{"compound": "LiAg3Hg2Si2Se8", "space_group": "P1, no. 1", "method": "GGA-PBEsol", "energy of mixing from Li2HgSiSe4 and Ag2HgSiSe4 in the Pmn21 structure [meV/atom]": -0.612}